monoclinic ZrO2 in P21/c, Al on Zr's site, charge 0, spin 1/2, about C1 symmetry, nucleus: Zr with 7 O at 2.05 to 2.32 Å, 2.32 Å from the atom with the most spin by r2SCAN on HSE06 geometries (remark: a lower, rearranged state exists; the isotropic part is numerically unsure by about 3 MHz; the isotropic part lacks core polarization; in a test radical the isotropic part was over 25% off the all-electron value) -> isotropic ⁹¹Zr hyperfine coupling a 8.41 MHz